| compound | space group | case | functional | result |
|---|---|---|---|---|
| Y5HfN6 | C2/m | - | DFT (r2SCAN) | lattice constant a 5.905 Å; lattice constant b 10.23 Å; lattice constant c 5.901 Å; density 6.990 g/cm³; mean distance to the nearest neighbour 2.344 Å; β of the conventional cell 109.5 ° |
| rhombohedral TiSHCl | R3m | +1.6% (0001) biaxial strain | HSE06+D3 | lattice constant a 3.292 Å; lattice constant c 19.17 Å; density 3.222 g/cm³; mean distance to the nearest neighbour 2.191 Å; shortest distance from Ti to its first shell of neighbours 1.901 Å; longest distance from Ti to its first shell of neighbours 1.901 Å |